Computed values

- gas-phase electron-impact dissociative ionization CBrI + e⁻ → Br⁺ + CI + 2e⁻: ωB97M-V//ωB97X-D3(BJ) thermochemical threshold energy at 0 K 14.39 eV